Simulation summary

Q: What does r²SCAN give for Mn$_4$NiTe$_2$ (space group I4/mcm, #140)?
A: The largest atom-resolved magnetic moment is 3.90 Bohr magnetons, the magnetization is 0.00 T, the absolute DOS spin polarization at E$_F$ is 0.00 % and the energetic preference for ferromagnetism over the lowest-lying alternative ordering is -11 meV per magnetic atom.